We ran optB86b-vdW on BaIrSi in P4/nmm and found that its total magnetic moment per atom is 0.00 μB/atom.

When Ni4Zn3Ga in P4/mmm is calculated with DFT (r2SCAN), the volume is 11.7 Å^3/atom.

When Li2ZnN2 in P4_2/nmc is calculated with DFT (r2SCAN), the total magnetic moment per atom is 0.40 μB/atom.

When NiFe2SnS6 in P-3m1 is calculated with DFT (r2SCAN), the total magnetic moment per atom is 0.00 μB/atom.

We ran DFT (r2SCAN) on LaOsGe3 in I4mm and found that its shear modulus is 55.3 GPa and its Young's modulus (Y) is 142 GPa.

We ran r2SCAN+rVV10 on CoO(OH) in Pca2_1 and found that its ΔE_f is -1.28 eV per atom.

We ran hybrid DFT (HSE06) on AgScP2S6 in P-31c and found that its calculated band gap is 3.06 eV.

When garnet-type Mn3Al2Ge3O12 is calculated with r2SCAN+U, the calculated band gap is 3.11 eV.